Q: What does vdW-DF3-opt2 give for Au2BiIn2Sb [P-4m2]?
A: The DOS near E_F (about ±0.4 eV) is 0.409 states/eV per atom.

Q: What does HSE12 give for neutral germanium on the niobium site (site 1 of 2) in GeNb4Se8 [P-1] (26-atom cell)?
A: The DOS near E_F (about ±0.4 eV) is 0.245 states/eV per atom.

Q: What does hybrid DFT (HSE06) give for chromium at the ruthenium position in PRuTa [Pnma] (1 in 8) (remark: doubtful: the cell isn't fully relaxed)?
A: The DOS near E_F (about ±0.4 eV) is 0.290 states/eV per atom.

Task: estimate the DFT (r2SCAN) result for C3NbTi5 [C2/m].
Answer: DOS near E_F (about ±0.4 eV) 0.559 states/eV per atom